formula; system; method; remark; average distance between the defect O atom and 2 neighboring Si atoms [angstrom]
beta-Si3N4; Si vacancy defect next to an O substitutional on N, charge state -3, Cs symmetry; HSE06 at r2SCAN's lattice; further local modes may be missing; 1.623